Compound	System	Functional	Remark	Result
clean Ge(111)-(2×2) adatom reconstruction	reaction AlCl3(g) → AlCl2* + Cl* (dissociative adsorption; AlCl2 goes to the Ge rest atom and Cl to the Ge adatom) at an adatom and the nearest rest atom (bare Ge and bare Ge), 1.66 nm² cell	rev-vdW-DF2//r²SCAN+rVV10	not checked against measurements	E_ads of the unreacted molecule (negative = bound) -1.43 eV; energy of reaction, from isolated reactants to product -0.55 eV
α-cristobalite SiO2(101) surface with a single-silanol density of 4.9 nm⁻²	reaction O-Sb(NMe2)2* + H → O-Sb(NMe2)(NMeCH2)* + H2 (hydrogen abstraction by a radical; following O-H* + Sb(NMe2)3 → O-Sb(NMe2)2* + HNMe2; the grafted Sb is bonded to one O of the surface), 1.63 nm² cell	r²SCAN+rVV10	not checked against measurements	E_ads of the unreacted molecule (negative = bound) -0.09 eV; reaction energy from separated reactants to separated products -0.67 eV; energy of reaction from isolated reactants to adsorbed products, before any product desorbs -0.72 eV; desorption energy of the gaseous product 0.05 eV
β-Si3N4(0001) with 6.0 NH2 and 6.0 NH per nm²	etch step (*N)2(*NH)Si(SH) + HF(g) → (*N)2(*NH)SiF + H2S(g) (HF replacing SH), 1.50 nm² cell	RPBE//r²SCAN+rVV10	not checked against measurements	adsorption energy ΔE_ads of the unreacted species (more negative = more strongly bound) -0.40 eV
clean (111) surface of Al	reaction MoOCl4 → MoOCl3* + Cl* (dissociative adsorption), 1.10 nm² cell	RPBE//r²SCAN+rVV10	not checked against measurements	E_ads of the unreacted molecule (negative = bound) -1.71 eV
clean GaP(110) slab	etch step *GaCl + HCl(g) → *GaCl-Cl + H (on 1 P), where Cl is shared with Ga (HCl splitting its H-Cl bond; once the site has reacted with 1 HCl), 1.25 nm² cell	r²SCAN+rVV10	not checked against measurements	adsorption energy E_ads prior to reaction, with negative values for exothermic adsorption -0.76 eV; reaction energy referenced to the separated reactants -0.59 eV
H-terminated 2×1 surface of 3C-SiC(001)	reaction SiH3(g) + H* → SiH4(g) (abstraction by a radical) at a surface Si atom, 1.52 nm² cell	HSE06-D3(BJ)//r²SCAN+rVV10	not checked against measurements	E_ads of the unreacted molecule (negative = bound) -0.40 eV; reaction energy from separated reactants to separated products -0.21 eV; energy of reaction from isolated reactants to adsorbed products, before any product desorbs -0.41 eV; desorption energy of the gaseous product 0.20 eV
GaN(10-10), with one F on each top Ga and one H on each top N	etch step *GaF + *NH + HF(g) → *GaF-F + *NH-H (HF splitting its H-F bond over GaF and NH), 0.99 nm² cell	RPBE//r²SCAN+rVV10	not checked against measurements	adsorption energy ΔE_ads of the unreacted species (more negative = more strongly bound) -0.20 eV; ΔE_rxn from isolated reactants to product 1.40 eV
fluorine-terminated silicon (110) with one Si-F bond per top-layer atom	etch step (*Si)(*SiF)SiF2 + H2O(g) → (*Si)SiF2(OH) + *SiHF (H2O breaking the Si-Si chain bond; once the site has reacted with 1 F2), 1.25 nm² cell	HSE06-D3(BJ)//r²SCAN+rVV10 with a CCSD(T) cluster correction	not checked against measurements	adsorption energy ΔE_ads of the unreacted species (more negative = more strongly bound) -0.39 eV; ΔE_rxn from isolated reactants to product -0.86 eV
bare monoclinic ZrO2(-111)	reaction ZnEt2 → ZnEt* + Et* (dissociative adsorption), 1.33 nm² cell	rev-vdW-DF2//r²SCAN+rVV10	not checked against measurements	binding energy of the reactant to the surface (negative if bound) -1.15 eV; reaction energy ΔEr with respect to the isolated reactants -0.57 eV; ΔEr (separated reactants → product) at the best site found -0.80 eV
hydroxylated α-Al2O3(0001) slab carrying 15.3 bridging OH groups per square nanometre	reaction O-H* + NbF5 → O-NbF4* + HF (first ligand exchange), 1.37 nm² cell	RPBE//r²SCAN+rVV10	not checked against measurements; includes a rearrangement of the surface; other bonds change too	binding energy of the reactant to the surface (negative if bound) -0.43 eV
adsorbate-free GaAs(001) with the c(4×4)α structure	reaction In(CH3)3(g) → In(CH3)2* + CH3* (dissociative adsorption; In(CH3)2 goes to the As atom and CH3 to the Ga atom) at the two atoms of one dimer (bare Ga and bare As), the dimer is the middle one of its block, 1.28 nm² cell	r²SCAN+rVV10	not checked against measurements	E_ads of the unreacted molecule (negative = bound) -0.59 eV
clean AlAs(001) c(4×4)β	reaction Si2H6(g) → SiH3* + SiH3* (dissociative adsorption) at the two atoms of one dimer (bare As and bare As), the dimer is the middle one of its block, 1.28 nm² cell	RPBE//r²SCAN+rVV10	not checked against measurements	binding energy of the reactant to the surface (negative if bound) 0.34 eV
clean silicon(001)-2×1 with its top two layers of germanium	reaction SiH4(g) → SiH3* + H* (dissociative adsorption) at the two atoms of one dimer (bare Ge and bare Ge), 2.36 nm² cell	RPBE//r²SCAN+rVV10	not checked against measurements	E_ads of the unreacted molecule (negative = bound) 0.18 eV